First-principles data

crystal  symmetry  case  functional  remark  result
cubic ZrAu2Ga intermetallic  Fm-3m, #225  (110) face, film thickness 9.3 Å  HSE06 hybrid DFT  -  workfunction 4.67 eV
cubic tungsten manganese silicide WMn2Si  Fm-3m, #225  Nb substitutional on W, on 1 of 8 sublattice sites  HSE06 hybrid DFT  -  near-Fermi-level density of states (DOS, window half-width ≈ 0.4 eV) 0.422 states/eV per atom
(100)-oriented tetragonal hafnium silicide Hf3Si surface  I4/mmm, #139  film thickness 8.2 Å  r2SCAN meta-GGA  -  workfunction 3.93 eV
rhombohedral FePt2Au intermetallic  R-3m, #166  -  r2SCAN+rVV10  -  net magnetization 0.94 μB/atom
tetragonal TiCu4 intermetallic  I4/m, #87  (100) face, film thickness 11.6 Å  r2SCAN meta-GGA  -  γ_surf 2.26 J/m2
hexagonal lanthanum gold arsenide LaAuAs  P6_3/mmc, #194  -  r2SCAN meta-GGA  -  a-axis lattice constant 4.404 angstrom; length of lattice vector c 8.549 angstrom
TaNb2Ge6  C222  -  WC  -  mean atomic volume 15.9 Å³/atom
tetragonal NiAu2 intermetallic  I4/mmm, #139  -  PBEsol+SOC  -  near-Fermi-level density of states (DOS, window half-width ≈ 0.2 eV) 0.850 states/eV per atom
Ta3Nb4Fe  P4/mmm  Mo substituting for Nb (14-fold site), 1 in 16  mTASK  doubtful  near-Fermi-level density of states (DOS, window half-width ≈ 0.4 eV) 0.980 states/eV per atom; spin polarization near the Fermi level 1.85 %; total magnetic moment per cell 2.724 Bohr magnetons; maximum site-projected spin moment 2.556 Bohr magnetons
trigonal CaMg6Y2 intermetallic  P-31m, #162  neutral Ca vacancy, 54-site supercell  OFR2  -  near-Fermi-level density of states (DOS, window half-width ≈ 0.4 eV) 0.857 states/eV per atom
trigonal MgAu2AgAl2 intermetallic  P-3m1, #164  (10-10) face, film thickness 15.5 Å  N12  -  workfunction 4.37 eV
tetragonal Ni3Fe intermetallic  P4/mmm, #123  Mn substitutional on Ni (next to 12 Ni), on 1 of 24 sublattice sites  r2SCAN meta-GGA  -  near-Fermi-level density of states (DOS, window half-width ≈ 0.4 eV) 0.833 states/eV per atom; spin polarization near the Fermi level -65.69 %; total magnetic moment per cell 42.49 Bohr magnetons; maximum site-projected spin moment 3.639 Bohr magnetons
monoclinic ordered ScBiSe2Te0.5S0.5  C2/m, #12  -  r2SCAN+rVV10  -  average distance from Bi to its 6 nearest neighbors 2.932 angstrom; average distance from Sc to its 6 nearest neighbors 2.814 angstrom
V3Co  Pm-3n  Ca substituting for V, 1 in 24  r2SCAN meta-GGA  -  a-axis lattice constant 4.654 angstrom; average distance from the dopant site to its 14 nearest neighbors 2.789 angstrom; atomic volume change ΔΩ/Ω0 2.530 %
tetragonal ordered Zr0.25Ti0.75Au  P4mm, #99  neutral Zr vacancy, 32-site supercell  r2SCAN meta-GGA  -  near-Fermi-level density of states (DOS, window half-width ≈ 0.4 eV) 0.694 states/eV per atom
(11-20)-oriented trigonal strontium silver telluride SrAg2Te2 surface  P-3m1, #164  film thickness 13.9 Å  SevenNet-l3i5 (machine-learned potential)  -  γ_surf 0.30 J/m2